Computed values

crystal; symmetry; theory; largest lasting moment of a d shell in the paramagnet [μB]; largest instantaneous moment of a d shell [μB]; mass enhancement of the quasiparticles
Ruddlesden–Popper Sr3V2O7; I4/mmm; PBEsol+DMFT; 0.488; 1.578; 1.750